Simulation summary

- amorphous InGaZnO_x (In/Ga/Zn molar ratio 3/2/1), O atom (bonded to 1 In and 2 Ga; 3.70 Å from the defect) at interstitial H (charge -1; as a hydroxyl; nearest metals Ga at 2.4 Å, In at 2.8 Å, Zn at 2.9 Å, Zn at 3.0 Å and Ga at 3.6 Å): r2SCAN (remark: such values missed their lab check; a learned potential made the glass; it may ionize in a larger cell; metals trap two of the electrons, and in HSE06 such forms are almost never as stable as charge +1; includes a lasting rearrangement of the glass) ¹⁷O quadrupole coupling constant (C_Q) 6.39 MHz, asymmetry parameter of the nuclear quadrupole interaction 0.47